When a rhenium dopant on a tungsten site in WUC2 (Pnma) (25% Re) is calculated with hybrid DFT (HSE06), the electronic density of states near the Fermi level (within about 0.4 eV) is 0.536 states/eV per atom.
We ran AM05 on Mg4Au5Cu (P4/mmm) (remark: doubtful: it includes the strain energy of another functional's geometry) and found that its formation enthalpy is -0.47 eV atom⁻¹.
When Cd6S2Se3Te (P3m1) is calculated with HISS, the computed largest gap near EF is 1.001 eV and the computed E_gap (HOMO-LUMO) is 1.001 eV.
We ran TASK on SrEu2Ag6Si6 (Fmmm) and found that its total magnetic moment per atom is 0.91 Bohr magnetons per atom.
When the (100) surface of Au3Pd8 (C2/m) (8.5 Å film) is calculated with DFT (r2SCAN), the electronic density of states near the Fermi level (within about 0.2 eV) is 1.375 states/eV per atom.
When Cu3SbTeSe3 (Cm) is calculated with PET-OMAD-S (machine-learned potential), the V/N is 23.3 Å³ per atom.
We ran mBEEF on a thin (100)-oriented layer of TaSiP (about 8 Å thick (on the ordered crystal's own axes), with W for the outermost Ta) and found that its electronic density of states near the Fermi level (within about 0.2 eV) is 0.215 states/eV per atom.
When InGa2Al2P5 (Cm) is calculated with MACE-MPA-0 (machine-learned potential), the G_VRH is 40.60 GPa, the Young's modulus E in the Hill approximation is 105.0 GPa, the VRH Poisson's ratio is 0.294, the estimated Vickers hardness (empirical correlation) is 6.130 GPa, the vL (polycrystal) is 6.292 km s⁻¹ and the vt (polycrystal) is 3.401 km s⁻¹.
When an arsenic dopant on an antimony site in BiCa2SbO6 (R-3) (1 in 4) is calculated with DFT (r2SCAN), the cell parameter a is 5.850 Å, the c lattice constant is 13.95 Å, the average bond length at the dopant site (6 nearest neighbors) is 1.876 Å and the relative variation of the volume per atom is -2.115 %.
When a neutral vacant fluorine site in CuSrF4 (I4/mcm) (24-atom cell, from the pure elements) is calculated with DFT-PBEsol, the E_f is 3.54 eV.
When GaAu5Sc6 (Cmmm) is calculated with hybrid DFT (HSE06), the electronic density of states near the Fermi level (within about 0.4 eV) is 0.442 states/eV per atom.
When La substituting for Sr in Sr2Au4Ge3Sb (C222) (1 in 6) is calculated with WC (remark: doubtful: it includes the strain energy of another functional's geometry), the energy of substitution is -0.31 eV.